Calculated properties

1. Tl2InGaSe4 (I-4): r²SCAN+rVV10 shortest Ga–Se bond length 2.41 angstrom, shortest In–Se bond length 2.59 angstrom, shortest Tl–Se bond length 3.17 angstrom
2. MgV2O4 (C2/c): r²SCAN+U conduction-band effective mass at 13° from the a axis 7.8 m₀, electron effective mass along b 10 m₀, electron m* at 13° relative to the a–b plane normal 38 m₀